Computed values

[MACE-MPA-0 (machine-learned potential)] Ti4CN3 (Cmmm), uniaxial strain ε = +2.4% along [001]: elastic strain energy = 7.675 meV/atom, uniaxial stress σ (positive in tension) = 10.51 GPa
[PBEsol] cubic ScN, +2% biaxial strain in (001), no Poisson relaxation: elastic strain energy = 13.78 meV/atom, average in-plane stress (σxx + σyy)/2 (tensile > 0) = 9.328 GPa
[PBE] Sc5Al2N7 (R-3m), +4.5% [11-20] uniaxial strain, lateral dimensions fixed: elastic strain energy = 25.13 meV/atom, uniaxial stress σ (positive in tension) = 16.38 GPa
[SCAN] YScInN3 (I4mm), (100)-plane biaxial strain: -3%: elastic strain energy = 33.30 meV/atom, average in-plane stress (σxx + σyy)/2 (tensile > 0) = -13.41 GPa
[r2SCAN] Sb2OS2, free-standing 2D crystal, uniaxial strain εyy = +1.2%, y in-plane and ⊥ shortest lattice vector: elastic strain energy = 0.360 meV/atom, σ2D (uniaxial, tensile positive) = 0.283 N/m
[PET-MAD-S 1.6 (machine-learned potential)] HfZrO4 (P-4m2), +1.6% biaxial strain in the (001) plane: elastic strain energy = 10.25 meV/atom, average in-plane stress (σxx + σyy)/2 (tensile > 0) = 8.948 GPa
[PET-OMAD-S (machine-learned potential)] CuSnO2, free-standing 2D crystal, in-plane strain: +1.6%, biaxial: elastic strain energy = 5.827 meV/atom, mean in-plane 2D stress (positive = tensile) = 1.573 N/m
[SevenNet-0 (machine-learned potential)] HfTaC2 (P2/m), uniaxial strain ε = +2.4% along [100]: elastic strain energy = 6.460 meV/atom, uniaxial stress σ (positive in tension) = 7.368 GPa